Calculated properties

formula; case; method; remark; shift in adsorption energy vs. the clean surface (positive if weaker) [eV]
CH2 on acac-precovered Rh(111) (1.9 acac/nm²); 1.57 nm² cell, acac: acetylacetonate; rev-vdW-DF2; "this method missed its lab check on clean surfaces; the clean surface's cell may differ in width"; 0.12
MoO2I2 adsorbed on CH3-precovered Mo(321) with 7.2 CH3 per nm²; periodic surface cell of 1.11 square nanometres; RPBE//rev-vdW-DF2; "the same calculation in rev-vdW-DF2 missed its lab check on clean surfaces; the layer rearranges into a higher form than its reference, and a lower one may exist; it may split as it lands; the search may have missed a lower arrangement of the layer"; 3.94
CH3O on acac-precovered Ru(10-15) (1.8 acac/nm²); 1.69 nm² cell, acac: acetylacetonate; r2SCAN+rVV10//rev-vdW-DF2; "the same calculation in rev-vdW-DF2 missed its lab check on clean surfaces; the clean surface's cell may differ in width"; -0.29
CHOH on acac-precovered Ir(111) (1.9 acac/nm²); 1.61 nm² cell, acac: acetylacetonate; rev-vdW-DF2; "this method missed its lab check on clean surfaces; the clean surface's cell may differ in width"; -0.03
Ni(dmap)2 adsorbed on Ni/Si-terminated NiSi(111) precovered with 2.6 H per nm²; 1.54 nm² cell, dmap: 1-dimethylamino-2-propoxide; RPBE//rev-vdW-DF2; "the same calculation in rev-vdW-DF2 missed its lab check on clean surfaces; an adsorbed state may be short-lived"; 0.85